Calculated properties

GaN, Sn–B defect pair (Sn_Ga–B_Ga), charge +1, atom: B with 4 N at 1.63 to 1.69 Å, part of the defect
functional: r2SCAN meta-GGA
Bader charge of B (ground state): 2.18 e

h-BN (space group P63/mmc), O on N's site next to Si on B's site, at the measured lattice, charge -2
functional: r2SCAN meta-GGA
Bader charge of B (one atom 2.9 Å from the defect's centre): 2.29 e
Bader charge of N (one atom 3.0 Å from the defect's centre): -2.22 e
Bader charge of B (one atom 3.0 Å from the defect's centre): 1.58 e
Bader charge of B (one atom 3.1 Å from the defect's centre): 2.20 e
Bader charge of N (one atom 3.2 Å from the defect's centre): -2.20 e
Bader charge of B (one atom 3.3 Å from the defect's centre): 2.21 e

an extra B atom in amorphous Ta39Al14N47, relaxed from the largest voids, mean over sites
functional: r2SCAN meta-GGA
remark: a learned potential made the glass
Bader charge of B (at the easiest hop's saddle): -0.30 e
Bader volume of B (at the easiest hop's saddle): 9.1 Å³
magnetic moment of B (at the easiest hop's saddle): 0 μB
distance from B to its nearest atom (at the easiest hop's saddle): 1.64 Å

ZrN (space group Fm-3m), B trapped at a vacancy of N, B next to 6 Zr
functional: r2SCAN meta-GGA
Bader charge of B: -2.08 e
Bader volume of B: 14.3 Å³

B atom dissolved interstitially in amorphous NbN, initially placed in the largest voids and relaxed, averaged over sites
functional: r2SCAN meta-GGA
remark: a learned potential made the glass
Bader charge of B (at the easiest hop's saddle): 0.56 e
Bader volume of B (at the easiest hop's saddle): 7.0 Å³
magnetic moment of B (at the easiest hop's saddle): 0 μB
distance from B to its nearest atom (at the easiest hop's saddle): 1.47 Å

an extra B atom in amorphous Ta4N5, in one cell, at the most stable site, with nearby atoms N 1.45, N 1.49, N 1.50, Ta 2.61, Ta 2.71, Ta 2.97, Ta 2.99 Å away
functional: r2SCAN meta-GGA
remark: a most stable site has a host atom moved to another place, and a lower one may have been missed; a learned potential made the glass
Bader charge of B: 2.15 e
rough partial volume of B: 1.3 Å³
largest displacement of a host atom (one of Ta): 1.72 Å

one additional B atom incorporated in an amorphous TiN matrix, in one cell, at the most stable site, with nearby atoms N 1.49, Ti 2.14, Ti 2.23, Ti 2.33, Ti 2.38, Ti 2.56, Ti 2.73 Å away
functional: r2SCAN meta-GGA
remark: a most stable site has a host atom moved to another place, and a lower one may have been missed; a learned potential made the glass
Bader charge of B: -0.39 e
rough partial volume of B: 1.4 Å³
largest displacement of a host atom (one of N): 2.35 Å

Nb (space group #229), B–vacancy complex, B coordinated by 11 Nb
functional: r2SCAN meta-GGA
Bader charge of B: -1.24 e
Bader volume of B: 15.4 Å³

pristine tungsten (110) substrate, B atom (in B2H5; bonded to 4 H and B) of the adsorbed product of the step B2H6 → H* + B2H5* (B2H6 dissociates at its B-H bond), adsorbate coverage of 0.88 per nm²
functional: r2SCAN on r2SCAN+rVV10 geometries
remark: the product may have lower forms
Bader charge of B (ground state): 1.76 e
Bader charge of B (with the core hole, counting its charge): -0.28 e
adsorbate's gain of Bader electrons with the core hole (which overstates the charge transfer): 0.81